With hybrid DFT (HSE06), we obtain for S substituting for As (site 2 of 2) in Ga6P3As2Sb (Cm) (1 in 6) (remark: doubtful) an energy of substitution of 0.74 eV. With PET-OMat-S+D3(BJ) (machine-learned potential), we obtain for Te substituting for Se (site 2 of 3) in HfSe3 (P21/m) (1 in 24) an energy of substitution of 0.42 eV. Calculations on substitutional arsenic on the germanium site (AsGe) (next to 3 Ge and 1 Si) in SiGe (Cmc21, orthorhombic) (1/18 substitution) with OFR2 (remark: doubtful: it includes the strain energy of another functional's geometry) yield an energy of substitution of 0.42 eV. With BEEF-vdW, we obtain for Te substituting for Sb in BaZn2Sb2 (I4/mmm) (1 in 10) (remark: doubtful: it includes the strain energy of another functional's geometry) an energy of substitution of -0.46 eV. Calculations on substitutional arsenic on the selenium site (AsSe) in Pb4SSeTe2 (R-3m, rhombohedral) (1/4 substitution) with DFT-LDA (remark: doubtful) yield an energy of substitution of 1.25 eV. Calculations on substitutional silver on the antimony site (AgSb) in famatinite (Cu3SbS4) (1/4 substitution) with MACE-MPA-0 (machine-learned potential) yield an energy of substitution of 1.04 eV. Calculations on substitutional germanium on the phosphorus site (GeP) in copper selenophosphate (I-42m, tetragonal) (1/4 substitution) with hybrid DFT (HSE06) (remark: doubtful: it includes the strain energy of another functional's geometry) yield an energy of substitution of -0.35 eV. Calculations on substitutional chlorine on the nitrogen site (ClN) in Y2NO (R-3m, rhombohedral) (1/7 substitution) with r²SCAN+D3(BJ)-ATM yield an energy of substitution of 2.90 eV. With DFT (PBEsol), we obtain for substitutional cadmium on the magnesium site (CdMg) (next to 3 Ir and 5 Rh) in Mg4IrRh3 (R-3m, rhombohedral) (1/16 substitution) an energy of substitution of 0.80 eV. Calculations on substitutional selenium on the sulfur site (SeS) (next to 4 Bi) in CsCuBi2S4 (P21/m, monoclinic) (1/16 substitution) with SG4 (remark: doubtful: it includes the strain energy of another functional's geometry) yield an energy of substitution of 0.12 eV. With PET-OMat-S (machine-learned potential), we obtain for N substituting for S in MgCu2SiS2Se2 (C2) (1 in 8) an energy of substitution of 1.06 eV. Calculations on substitutional gallium on the indium site (GaIn) in MgPd3In3 (R-3m, rhombohedral) (1/12 substitution) with TM (remark: doubtful: it includes the strain energy of another functional's geometry) yield an energy of substitution of 0.03 eV. Calculations on substitutional phosphorus on the germanium site (PGe) (site 1 of 3) in Ge3Si3C4 (Imm2, orthorhombic) (1/15 substitution) with r²SCAN+rVV10+SOC (remark: doubtful: it includes the strain energy of another functional's geometry) yield an energy of substitution of 0.86 eV. Calculations on substitutional tin on the magnesium site (SnMg) in MgYAl4 (P-3m1, trigonal) (1/6 substitution) with r²SCAN+SOC yield an energy of substitution of 0.60 eV. With hybrid DFT (HSE06), we obtain for substitutional zirconium on the hafnium site (ZrHf) in Hf2TaRu (P4/mmm, tetragonal) (1/16 substitution) (remark: doubtful: it includes the strain energy of another functional's geometry) an energy of substitution of 0.02 eV. Calculations on substitutional niobium on the tungsten site (NbW) in Ta2WMoS8 (P-6m2, hexagonal) (1/4 substitution) with r²SCAN+D3(BJ) yield an energy of substitution of -1.01 eV.